Simulation summary

Q: What does DFT (r2SCAN) give for MgCN2 (P63/mmc) (at 300 K)?
A: The lattice thermal conductivity along the a axis within a single 100 nm grain is 21 W m-1 K-1, the phonon thermal conductivity in the b direction inside one 100 nm grain is 21 W m-1 K-1 and the lattice thermal conductivity κL of an individual 100 nm crystallite along the c axis is 18 W m-1 K-1.

Q: What does DFT (r2SCAN) give for Rb6Si2O7 (P2_1/c, no. 14) (temperature: 300 K)?
A: The lattice thermal conductivity along the a axis within a single 100 nm grain is 0.69 W m-1 K-1.

Q: What does DFT (r2SCAN) give for Ba3CoC3N3 (P6_3/m, no. 176) (temperature: 300 K)?
A: The lattice thermal conductivity κL of an individual 100 nm crystallite along the c axis is 3.3 W m-1 K-1.

Task: estimate the r2SCAN+U result for CoMgP4O12 (C2/c, no. 15) (temperature: 600 K).
Answer: phonon thermal conductivity in the b direction inside one 100 nm grain 1.7 W m-1 K-1